First-principles data

MACE-MPA-0 (machine-learned potential) gives an isolated sheet of As2Sb2SeTe2S3 (remark: doubtful: the cell and its end members may not have kept one structure) an enthalpy of mixing from the two-dimensional end members As2Sb2SeTe5 and As2Sb2SeS5 of the same structure type of 36.85 meV atom⁻¹.